Al2 Co3 Ga1 (P4/mmm)
functional: WC
density of states within about 0.4 eV of the Fermi energy: 0.551 states/eV per atom

ordered Hg0.4Zn0.6S0.4Te0.6(010) slab (Imm2), 4.2 Å film
functional: MS0
remark: doubtful: it includes the strain energy of another functional's geometry
surface energy γ: 0.18 J/m2

Sr3Sn4Sb (I4/mcm), neutral Sb-on-Sn antisite, 32-atom cell
functional: HSEsol
density of states within about 0.4 eV of the Fermi energy: 0.387 states/eV per atom

Ba4PdZn3 (Pmm2)
functional: AM05
density of states within about 0.4 eV of the Fermi energy: 0.744 states/eV per atom

Sc3Ga2N5 (Immm), (010) surface, 4.4 Å film
functional: HISS
calculated Eg^dir: 2.992 eV

Br1 In4 S5, two-dimensional (2D) nanosheet, middle pair
functional: GGA-PBEsol
remark: doubtful: the reference from which the result counts may be unsound
defect pairing energy (negative when pairing is favourable): 0.009 eV

ordered Al2Se1.5S0.5Te (Cm)
functional: PET-OMAD-S+D3(BJ) (machine-learned potential)
volume per atom: 25.4 A^3/atom

Mo2 O6 Ti1 V1 (R3)
functional: r²SCAN
remark: doubtful: the cells may differ in a second way, such as a distortion that only some of them made, so their differences needn't come from the stated change
cell length a: 5.022 Å
unit-cell edge length c: 14.75 Å

alpha-Zn3P2, Sb_P (site 1 of 3), 1 in 16
functional: r²SCAN
cell length a: 8.086 Å
unit-cell edge length c: 11.40 Å
average nearest-neighbor distance at the 4-coordinate dopant site: 2.564 Å
ΔV_atom/V_atom: 1.941 %

Cu6 Pd1 Zn1 (P-6m2), Mn_Pd, 1 in 6
functional: GGA-PBEsol
substitutional energy: 0.84 eV

InGaSSe (R3m), Co substituting for In (next to 1 Ga and 3 S), 25% Co
functional: r²SCAN+D3(BJ)
remark: doubtful: the moment doesn't fit the electron count, so bands are partly filled on this k-mesh
net spin magnetisation per cell: 1.75 μB
largest local magnetic moment (spin contribution): 1.597 μB

Al2 La1 Mg1 Pt4 (R-3m)
functional: GGA-PBEsol
density of states within about 0.4 eV of the Fermi energy: 0.383 states/eV per atom